{"formula": "N diffusion into the Mo(111) surface", "case": "N coverage 1.9 atoms/nm², from the most stable surface site to the most stable subsurface site up to 2.15 Å deep", "xc": "r²SCAN+rVV10 + harmonic transition-state theory on rescaled rev-vdW-DF2 geometries and vibrations", "log₁₀ rate constant (s⁻¹) at 200 °C": -21.3, "log₁₀ rate constant (s⁻¹) at 300 °C": -15.3, "log₁₀ rate constant (s⁻¹) at 400 °C": -11.2}
{"formula": "the Σ11 (441)/(-2-25)[1-10] asymmetric tilt grain boundary in fcc Cu", "xc": "DFT (PBEsol)", "remark": "not checked against measurements; a lower structure may exist; the work of separation may be too high; may not be converged; may depend on the cell's size", "work of separation (W_sep) [J m-2]": 3.17}
{"formula": "CH3F_ads → CH3_ads + F_ads step on the Ru/Si-terminated surface of CsCl-type RuSi(110)", "xc": "RPBE//rev-vdW-DF2", "remark": "the reactant is unbound in this method, so this means little", "activation energy (E_a) relative to the adsorbed reactant state [eV]": 1.10}
{"formula": "Rh growth on Rh(111) by thermal ALD with the Rh(C2H4)2(acac)–O3–H2 pulsing sequence", "case": "doses: 10 Pa for 2 s then 100 Pa for 10 s then 100 Pa for 10 s, with 5 s purges, acac: acetylacetonate", "xc": "a mean-field microkinetic model on optB88-vdW//rev-vdW-DF2 (worse than guessing on published processes)", "remark": "this model missed its lab check; the model has no sink for the precursor's carbon, so any that stays limits growth; near this end, deposition starts late, within 200 more cycles", "ALD window lower temperature limit, 50–400 °C scan [°C]": 100}
{"formula": "InGaZnO4 in a low-density amorphous state at 4.75 g/cm³", "case": "O atom (bonded to 1 In, 1 Ga and 1 Zn; 2.93 Å from the defect) at interstitial H (charge -1; as H on metal; nearest metals Ga at 1.6 Å, Zn at 2.4 Å, Ga at 3.3 Å, Zn at 3.4 Å and Zn at 3.5 Å)", "xc": "LAK on r²SCAN geometries", "remark": "such values missed their lab check; a learned potential made the glass; usually not the lowest form at this charge", "C_Q (e²qQ/h) of ¹⁷O [MHz]": 3.87}
{"formula": "gas-phase dissociative ionization e⁻ + Sn(OH)(OiPr) → Sn(OiPr)⁺ + OH + 2 e⁻", "xc": "ωB97M-V//ωB97X-D3(BJ)", "remark": "not checked against measurements", "reaction threshold energy from thermochemistry at 0 K [eV]": 10.38}
{"formula": "ZnO (P63mc) at a doping level of 1.2×10²¹ cm⁻³ (2.78% substitution of Zn by Sc)", "case": "periodic dopants in charge state q = 0, undoped lattice parameters from r2SCAN, w/o SOC", "xc": "LAK on r²SCAN geometries", "remark": "not checked against measurements", "ΔE_V on doping (host-core aligned) [eV]": -0.027, "spectral weight P_Km(k) of the valence band edge state [%]": 89, "percentage contribution of scandium to the valence band maximum (VBM) [%]": 0.1, "CBM shift upon doping, with host-core alignment [eV]": 0.024, "Bloch character retained by the conduction band edge [%]": 99, "Sc contribution to the conduction band minimum [%]": 1.1}
{"formula": "otherwise hydrogen-covered germanium (110) face", "case": "band of the Ge-H stretch of GeH bonded to four Ge (one mode per cell) at the reacting site after the step GeH3* → GeH* + H2(g) (at two bonded surface atoms (Ge-GeH3 and Ge-H)), supercell cross-section 1.4 nm²", "xc": "rev-vdW-DF2", "remark": "the product may have lower forms", "harmonic frequency [cm⁻¹]": 1938}
{"formula": "free-standing (-111) slab of monoclinic (P21/c) HfO2 with 5 cation layers", "case": "1 HCl adsorbed on each surface per 44 Å² cell", "xc": "r²SCAN+rVV10", "remark": "not checked against measurements; sensitive to the arrangement of H; the k-mesh can miss a band edge", "IP (average of both sides) [eV]": 7.25, "average electron affinity (EA) of the top and bottom surfaces [eV]": 2.75, "calculated E_gap (counting any surface states) [eV]": 4.50}
{"formula": "hydrogen-terminated silicon (100) (2×1, one hydrogen per dimer atom) compared to amorphous SiO2 with 4.1 OH groups per square nanometer", "case": "initial uptake of TiBr4 with no inhibitor, precursor partial pressure 10 Pa", "xc": "transition-state theory on HSE06-D3(BJ)//r²SCAN+rVV10 (no better than guessing on published processes)", "remark": "r2SCAN+rVV10 missed its lab check on sticking probabilities; first steps on ideal surfaces, not a film's selectivity; one patch of a glass that a learned potential made; the limits are for a further step that takes 1 s or no time; the reference surface relaxed to a lower form; the slab has a lower form; this approach missed its lab check on selectivity; uptake on SiO2 is rough", "log10(uptake rate on H-terminated Si / uptake rate on SiO2) at 250 °C (lower bound)": -11.3, "log10(uptake rate on H-terminated Si / uptake rate on SiO2) at 400 °C (lower bound)": -8.7, "log10(uptake rate on H-terminated Si / uptake rate on SiO2) at 550 °C (lower bound)": -7.0, "log10 uptake rate ratio (H-terminated Si/SiO2, 250 °C, upper bound)": -6.3, "log10 uptake rate ratio (H-terminated Si/SiO2, 400 °C, upper bound)": -4.8, "log10 uptake rate ratio (H-terminated Si/SiO2, 550 °C, upper bound)": -3.9}
{"formula": "Si", "case": "Ga_Si center", "xc": "HSE06 hybrid DFT", "remark": "this charge state isn't settled", "closest gallium–silicon distance, charge state +1 [Å]": 2.36, "off-centre displacement of the Ga atom at charge +1 [Å]": 0.05}
{"formula": "amorphous In-Ga-Zn oxide (In:Ga:Zn = 4:1:1)", "case": "O atom (bonded to 4 In at 2.12 to 2.20 Å), defect-free, quenched sample 1", "xc": "LAK on r²SCAN geometries", "remark": "such values missed their lab check; a learned potential made the glass", "C_Q (e²qQ/h) of ¹⁷O [MHz]": -1.34}
{"formula": "Pd3Tl2Se2", "sg": "R-3m", "case": "r2SCAN lattice parameters and atomic positions", "xc": "DFT (PBEsol)", "a-axis ρ₀λ figure of merit in the constant-mean-free-path approximation [×10⁻¹⁶ Ω m²]": 21.2, "c-axis ρ₀λ figure of merit in the constant-mean-free-path approximation [×10⁻¹⁶ Ω m²]": 22.5, "resistivity times electron mean free path (same λ for all states, from the directional mean of the conductivity) [×10⁻¹⁶ Ω m²]": 21.6}
{"formula": "Al/Ta co-substituted rutile TiO2 (1 Al and 1 Ta per 8 f.u., each replacing one Ti)", "case": "film orientation: (101), in-plane lattice: clamped to MoO2, space group: P1, configuration: lowest in energy found", "xc": "r²SCAN+rVV10", "remark": "not checked against measurements; for one orientation of the dopants", "calculated E_gap [eV]": 2.56}
{"formula": "GaAs", "case": "Li_Ga center, q = -2, n_def = 1 × 10²⁰ cm⁻³, no scattering by free carriers", "xc": "r²SCAN + T-matrix and Boltzmann transport", "remark": "this method missed its lab check on dopants that give free carriers; the change in the bonds probably reaches beyond the atoms calculated", "mean rate of pure mass-difference scattering of phonons by defects at 0.5 THz [ns⁻¹]": 0.0086, "mean rate of pure mass-difference scattering of phonons by defects at 1 THz [ns⁻¹]": 0.15, "mean rate of pure mass-difference scattering of phonons by defects at 1.5 THz [ns⁻¹]": 0.91, "mean rate of pure mass-difference scattering of phonons by defects at 2 THz [ns⁻¹]": 4.9, "mean rate of pure mass-difference scattering of phonons by defects at 3 THz [ns⁻¹]": 40, "mean rate of pure mass-difference scattering of phonons by defects at 4 THz [ns⁻¹]": 14}
{"formula": "PtSi", "sg": "Pnma", "case": "randomly placed interstitial O atoms, 3.0 for every 100 atomic sites of the perfect crystal", "xc": "DFT (PBEsol)", "remark": "the perfect host distorts too; many defects may have changed form on relaxing", "ρ [g/cm^3]": 12.2, "volume dilatation referred to a perfect lattice of as many sites (uncertain by no less than 0.5 percentage points) [%]": 2.3}
{"formula": "I occupying a single Si vacancy 3.1 Å below the δ-Ni2Si(100) surface with Ni termination", "case": "unit cell with b < a < c", "xc": "rev-vdW-DF2", "remark": "this method missed its lab check on pure metals; metastable, as a structure with a displaced host atom lies lower; reference state: a host atom moved far off its site", "ΔE_seg (this site minus the equivalent site at 3.5 Å depth) [eV]": 0.42}
{"formula": "In-Ga-Zn oxide (amorphous, 3:1:2 metal atomic ratio)", "case": "O atom (of a hydroxyl; neighbours Zn at 1.99 Å (which has 5 O), In at 2.21 Å (6 O), In at 2.45 Å (6 O); H at 0.967 Å; 0.97 Å from the defect) at interstitial H (charge +1; as a hydroxyl; nearest metals Zn at 2.5 Å, Ga at 2.5 Å, In at 2.6 Å, In at 2.8 Å and In at 2.9 Å), smeared by 1 eV, energy axis anchored to the peak position measured for ZnO", "xc": "r²SCAN with half a core hole", "remark": "not checked against measurements; a learned potential made the glass", "O K-edge XAS peak cross-section (1st of 4 peaks) [Mb]": 1.31, "maximum cross-section σ_max of O K-edge absorption peak 2 of 4 [Mb]": 1.15, "σ_peak (O K-edge XAS, peak 3 of 4) [Mb]": 0.55, "O K-edge XAS peak cross-section (peak 4 of 4) [Mb]": 0.55}
{"formula": "clean (110)-oriented RuAl surface", "case": "C atom (bonded to 3 H and N; C-N 1.44 Å; one of 2 alike) of intact adsorbed Ti(NMe2)4, surface coverage 1.00 nm⁻²", "xc": "RPBE ΔSCF on r²SCAN+rVV10 geometries", "remark": "its lab check passed, but had no case like this", "Fermi-referenced C 1s XPS binding energy calibrated to a single measured peak [eV]": 285.41}
{"formula": "α-quartz SiO2", "case": "nearest-neighbor Al_Si–S_O pair, charge state +1", "xc": "r2SCAN meta-GGA", "Bader charge on a single O atom at 3.3 Å from the defect centre [e]": -1.66, "Bader charge on a single Si atom at 3.4 Å from the defect centre [e]": 3.23, "Bader charge on a single O atom at 3.4 Å from the defect centre [e]": -1.62, "Bader charge on a single O atom at 3.5 Å from the defect centre [e]": -1.61, "q_Bader(O) averaged over 3 atoms 4.1 Å from the defect center [e]": -1.61, "Bader charge on a single Si atom at 4.3 Å from the defect centre [e]": 3.21}
{"formula": "C14 SrMg2", "sg": "P63/mmc", "case": "r2SCAN structure", "xc": "LAK", "average Fermi velocity [×10⁵ m/s]": 5.41}
{"formula": "bare TiC(100)", "xc": "r²SCAN+rVV10", "WF [eV]": 4.51}
{"formula": "benzene adsorbed on β-Si3N4(0001) with 6.0 F and 6.0 NH per nm²", "case": "coverage 0.67 per nm², intact", "xc": "RPBE-D3//r²SCAN+rVV10", "remark": "not checked against measurements", "E_ads (negative for stable adsorption) [eV]": -0.41}
{"formula": "bare Pt(111)", "case": "reaction [C2H3O2]* + MoCl5 → Cl* + [C2H3O2]MoCl4* at a full inhibitor layer of acetic acid (bound by AcOH → C2H3O2* + ½ H2; 7.2 per nm²), less one molecule per cell,, 1.67 nm² cell, gas at 10 Pa", "xc": "transition-state theory on optB88-vdW//r²SCAN+rVV10", "remark": "not checked against measurements; a product has no bond to the surface, and might desorb; each molecule is taken to wait as the bound ion; with estimated vibrations", "common logarithm of the rate coefficient for the reverse process (per second) at 400 °C": 4.9}
{"formula": "In-Ga-Zn oxide (amorphous, 5:1:3 metal atomic ratio)", "case": "O atom (neighbours Ga at 1.95 Å (which has 4 O), In at 2.10 Å (6 O), In at 2.12 Å (6 O); 3.27 Å from the defect) at an O vacancy (charge 0; the missing O was bonded to 1 Ga and 2 Zn; nearest metals Ga at 1.6 Å, Zn at 1.7 Å, Zn at 1.7 Å, Zn at 3.0 Å and Zn at 3.2 Å)", "xc": "LAK ΔSCF on r²SCAN geometries", "remark": "not checked against measurements; a learned potential made the glass", "O 1s chemical shift in binding energy, referenced to the average of all O sites in the defect-free film [eV]": -0.11}
{"formula": "a (110) superlattice of rock-salt SrO and BaO", "case": "2 and 2 cation planes in turn, stress-free, space group Pmmn, pseudocubic axes a ≤ b, single domain at 0 K and fixed strain", "xc": "r²SCAN+rVV10 with PBEsol's Born charges and ε∞", "remark": "not checked against measurements", "isotropic average of the static dielectric tensor": 31.5, "static k value (out of plane)": 27.2, "static κ along the a axis": 31.6, "static dielectric tensor component ε_bb": 31.6, "ε_c(0)": 31.2}
{"formula": "amorphous In-Zn-O with In:Zn = 1:2", "case": "O atom (bonded to 3 In and 1 Zn; 3.60 Å from the defect) at an O vacancy (charge +2; the missing O was bonded to 4 In; nearest metals In at 2.4 Å, In at 2.4 Å, In at 2.5 Å, In at 2.7 Å and Zn at 3.0 Å)", "xc": "LAK on r²SCAN geometries", "remark": "such values missed their lab check; a learned potential made the glass; the structure isn't a minimum in HSE06", "C_Q (e²qQ/h) of ¹⁷O [MHz]": 2.67}
{"formula": "amorphous In-Zn-O with In:Zn = 1:3", "case": "O atom (bonded to 1 In and 2 Zn at 1.87 to 2.08 Å), non-defective cell, melt-quench realization 4", "xc": "r2SCAN meta-GGA", "remark": "such values missed their lab check; a learned potential made the glass", "C_Q (e²qQ/h) of ¹⁷O [MHz]": 3.68, "quadrupole asymmetry parameter η": 0.57}
{"formula": "Cu2O(100) with 5.6 bridging OH/nm² (model of native copper oxide)", "case": "reaction Ru(tmm)(CO)3 → Ru(tmm)(CO)2* + CO (Ru(tmm)(CO)3 = tricarbonyl(trimethylenemethane)ruthenium), simulation cell cross-section 1.43 nm²", "xc": "rev-vdW-DF2//r²SCAN+rVV10", "remark": "not checked against measurements", "E(adsorbed products) − E(separated reactants) [eV]": 0.41, "net reaction energy with reactants and products at infinite separation [eV]": 0.74, "energy cost of desorbing the volatile by-product [eV]": 0.33}
{"formula": "clean Ru(0001)", "case": "surface Ru atom (bonded to 9 Ru, and to Cl of the adsorbate; level with the adsorbate-free surface's top heavy atom; one of 3 alike) beside intact adsorbed SiHCl3, surface coverage 0.99 nm⁻²", "xc": "RPBE ΔSCF on r²SCAN+rVV10 geometries", "remark": "its lab check passed, but had no case like this; at best metastable, as a reacted form is lower", "Fermi-referenced Ru 3d5/2 XPS binding energy calibrated to a single measured peak [eV]": 279.67, "Ru 3d5/2 relative binding energy (substrate line set to zero) [eV]": -0.32}
{"formula": "gas-phase reaction AlCpCl2 → AlCl2 + Cp", "xc": "PBE0-D3(BJ)", "remark": "not checked against measurements", "bond dissociation enthalpy (BDE) at 298 K [kJ mol⁻¹]": 331.5, "entropy change of the reaction at 298 K and 1 bar [J/(mol K)]": 188}
{"formula": "Si(nPr)(OMe)3 adsorbed on W(110), with half a layer of O in threefold hollows (2×1)", "case": "molecular adsorbate, areal density 0.59 nm⁻²", "xc": "vdW-DF2", "remark": "not checked against measurements", "E_ads (negative for stable adsorption) [eV]": -1.07}